{"compound": "orthorhombic AuAg3", "space_group": "Cmmm", "system": "applied [010]–[100] shear of +2.4%", "method": "AM05", "electronic DOS in a window of about ±0.2 eV centered on the Fermi energy [states/eV per atom]": 0.282, "strain-induced change in total energy [meV per atom]": 1.238, "shear stress [GPa]": 1.034}
{"compound": "IrPdGe", "space_group": "P4/nmm", "method": "PBEsol", "electronic DOS in a window of about ±0.2 eV centered on the Fermi energy [states/eV per atom]": 0.672}
{"compound": "orthorhombic In3Sn2", "space_group": "Fmmm", "system": "+2.4% biaxial strain parallel to (001)", "method": "LAK", "electronic DOS in a window of about ±0.2 eV centered on the Fermi energy [states/eV per atom]": 0.453}
{"compound": "monoclinic Nb2CrSe4", "space_group": "C2/m", "system": "+2% [100] uniaxial strain, lateral dimensions fixed", "method": "GFN1-xTB (tight binding)", "electronic DOS in a window of about ±0.2 eV centered on the Fermi energy [states/eV per atom]": 1.776, "strain-induced change in total energy [meV per atom]": 3.351, "axial stress under uniaxial loading (tensile positive) [GPa]": 2.780}
{"compound": "tetragonal Ta3Cr3N4", "space_group": "P4mm", "method": "PBEsol", "remark": "doubtful", "electronic DOS in a window of about ±0.2 eV centered on the Fermi energy [states/eV per atom]": 0.618}
{"compound": "monoclinic tungsten mononitride", "space_group": "C2/m", "method": "PBE", "electronic DOS in a window of about ±0.2 eV centered on the Fermi energy [states/eV per atom]": 0.172, "average Fermi velocity [10⁵ m/s]": 3.970, "energy relative to the I4/mmm phase [meV per atom]": -23.61}
{"compound": "L12 Fe3Pd", "space_group": "Pm-3m", "system": "under 3 GPa", "method": "PBEsol", "electronic DOS in a window of about ±0.2 eV centered on the Fermi energy [states/eV per atom]": 1.065, "average Fermi velocity [10⁵ m/s]": 2.886, "near-E_F spin polarization [%]": -75.77, "largest on-site spin moment [μ_B]": 2.771}
{"compound": "rhombohedral CoNiSi4", "space_group": "R-3m", "system": "+1.5% axial strain in the [0001] direction", "method": "PBE+D2", "electronic DOS in a window of about ±0.2 eV centered on the Fermi energy [states/eV per atom]": 0.184}
{"compound": "orthorhombic TaTiWMo", "space_group": "Pmmn", "method": "PBEsol", "electronic DOS in a window of about ±0.2 eV centered on the Fermi energy [states/eV per atom]": 0.990}
{"compound": "orthorhombic FeNiB", "space_group": "Fmmm", "method": "WC", "electronic DOS in a window of about ±0.2 eV centered on the Fermi energy [states/eV per atom]": 0.812, "near-E_F spin polarization [%]": -12.63, "largest on-site spin moment [μ_B]": 1.779}
{"compound": "NiAs-type MoN", "space_group": "P63/mmc", "system": "-2.25% biaxial strain in the (11-20) plane", "method": "LDA", "electronic DOS in a window of about ±0.2 eV centered on the Fermi energy [states/eV per atom]": 0.455, "average Fermi velocity [10⁵ m/s]": 6.983}
{"compound": "tetragonal Hf2Au", "space_group": "I4/mmm", "method": "PBEsol", "electronic DOS in a window of about ±0.2 eV centered on the Fermi energy [states/eV per atom]": 0.362, "average Fermi velocity [10⁵ m/s]": 4.945}
{"compound": "monoclinic PtPdTe2Se2", "space_group": "Pm", "method": "PBE", "electronic DOS in a window of about ±0.2 eV centered on the Fermi energy [states/eV per atom]": 0.413}
{"compound": "monoclinic ordered Hf0.5Ti0.5Si", "space_group": "P21/m", "method": "PBEsol", "electronic DOS in a window of about ±0.2 eV centered on the Fermi energy [states/eV per atom]": 0.285}
{"compound": "fluorite-type nickel disilicide", "system": "+1.5% biaxial strain parallel to (001)", "method": "PBE", "electronic DOS in a window of about ±0.2 eV centered on the Fermi energy [states/eV per atom]": 0.301, "average Fermi velocity [10⁵ m/s]": 6.807, "strain-induced change in total energy [meV per atom]": 1.815, "average in-plane stress (tensile positive) [GPa]": 1.613}
{"compound": "hexagonal ZrReS4", "space_group": "P-6m2", "method": "r2SCAN+rVV10", "electronic DOS in a window of about ±0.2 eV centered on the Fermi energy [states/eV per atom]": 0.545, "near-E_F spin polarization [%]": 1.99, "largest on-site spin moment [μ_B]": 0.144}
{"compound": "AlB2-type yttrium diboride", "system": "(0001) plane strained biaxially by +2%, remaining dimensions unchanged", "method": "PBE", "electronic DOS in a window of about ±0.2 eV centered on the Fermi energy [states/eV per atom]": 0.318, "average Fermi velocity [10⁵ m/s]": 6.022, "strain-induced change in total energy [meV per atom]": 11.85, "average in-plane stress (tensile positive) [GPa]": 7.749}
{"compound": "orthorhombic AlB4As5", "space_group": "Fmm2", "method": "GFN1-xTB (tight binding)", "electronic DOS in a window of about ±0.2 eV centered on the Fermi energy [states/eV per atom]": 0.327}
{"compound": "monoclinic NiCd2ZnSe4", "space_group": "Pm", "method": "PBE", "electronic DOS in a window of about ±0.2 eV centered on the Fermi energy [states/eV per atom]": 0.435, "near-E_F spin polarization [%]": -43.12, "largest on-site spin moment [μ_B]": 1.063}
{"compound": "monoclinic Pt3IrSi4", "space_group": "Pm", "method": "r2SCAN", "electronic DOS in a window of about ±0.2 eV centered on the Fermi energy [states/eV per atom]": 0.226}
{"compound": "cubic Li2PtGa", "space_group": "F-43m", "system": "+1.5% biaxial strain parallel to (110)", "method": "r2SCAN", "electronic DOS in a window of about ±0.2 eV centered on the Fermi energy [states/eV per atom]": 0.327, "average Fermi velocity [10⁵ m/s]": 8.936}
{"compound": "hexagonal BaAlPb", "space_group": "P-6m2", "method": "PBEsol", "electronic DOS in a window of about ±0.2 eV centered on the Fermi energy [states/eV per atom]": 0.544, "average Fermi velocity [10⁵ m/s]": 5.353, "modulus of rigidity (Hill average) [GPa]": 24.13, "E_VRH [GPa]": 58.93, "c11 [GPa]": 74.83, "c12 [GPa]": 28.33}
{"compound": "Fe3Al", "space_group": "Pm-3m", "system": "at 12 GPa", "method": "PBE", "electronic DOS in a window of about ±0.2 eV centered on the Fermi energy [states/eV per atom]": 0.627, "average Fermi velocity [10⁵ m/s]": 2.833, "near-E_F spin polarization [%]": -10.33, "largest on-site spin moment [μ_B]": 2.255, "enthalpy with the Fm-3m phase taken as zero [meV per atom]": 22.18, "measured": "Fe3Al (Fm-3m) at ambient pressure: ordered moment 2.14 μB (for Fe, Fe I site)"}
{"compound": "hexagonal SbAgSn2Al2", "space_group": "P-6m2", "system": "at the lattice parameters of SbAgSn2In2", "method": "PBEsol", "remark": "doubtful: the k-mesh, or the interpolation on it, may be too coarse", "electronic DOS in a window of about ±0.2 eV centered on the Fermi energy [states/eV per atom]": 0.388}
{"compound": "fcc ruthenium", "method": "PBE", "electronic DOS in a window of about ±0.2 eV centered on the Fermi energy [states/eV per atom]": 1.099, "average Fermi velocity [10⁵ m/s]": 6.714, "modulus of rigidity (Hill average) [GPa]": 188.0, "E_VRH [GPa]": 469.5, "c11 [GPa]": 477.5, "c12 [GPa]": 228.6, "measured": "Ru (P63/mmc): shear modulus 176 GPa; Ru (hcp, P63/mmc): Young's modulus 413.8 GPa"}
{"compound": "orthorhombic Hg3SSeTe", "space_group": "Imm2", "system": "at the lattice parameters of Pb3SSeTe", "method": "revPBE", "remark": "doubtful", "electronic DOS in a window of about ±0.2 eV centered on the Fermi energy [states/eV per atom]": 0.147}
{"compound": "orthorhombic RhCu3", "space_group": "Cmmm", "method": "r2SCAN", "electronic DOS in a window of about ±0.2 eV centered on the Fermi energy [states/eV per atom]": 0.685, "average Fermi velocity [10⁵ m/s]": 4.090}
{"compound": "L12 lanthanum tristannide", "system": "+2.25% axial strain in the [001] direction", "method": "PBE", "remark": "doubtful", "electronic DOS in a window of about ±0.2 eV centered on the Fermi energy [states/eV per atom]": 0.628, "average Fermi velocity [10⁵ m/s]": 5.810}
{"compound": "rhombohedral ordered Nb0.5Ta0.5C", "space_group": "R-3m", "system": "at the lattice parameters of NbVC2", "method": "PW91", "electronic DOS in a window of about ±0.2 eV centered on the Fermi energy [states/eV per atom]": 0.307, "average Fermi velocity [10⁵ m/s]": 7.883}
{"compound": "cubic Cs2NaCoF6", "space_group": "Fm-3m", "system": "-0.5% axial strain in the [111] direction", "method": "PBEsol", "remark": "doubtful: the average over energy may be far from the value at the Fermi level itself, and can even change the other way", "electronic DOS in a window of about ±0.2 eV centered on the Fermi energy [states/eV per atom]": 0.751}
{"compound": "monoclinic SnCdO2", "space_group": "Cm", "method": "LDA", "remark": "doubtful", "electronic DOS in a window of about ±0.2 eV centered on the Fermi energy [states/eV per atom]": 0.015}
{"compound": "cubic CaTiFe4", "space_group": "F-43m", "system": "at the lattice parameters of CaZrFe4", "method": "rev-vdW-DF2", "remark": "doubtful", "electronic DOS in a window of about ±0.2 eV centered on the Fermi energy [states/eV per atom]": 0.770, "near-E_F spin polarization [%]": 19.49, "largest on-site spin moment [μ_B]": 1.794}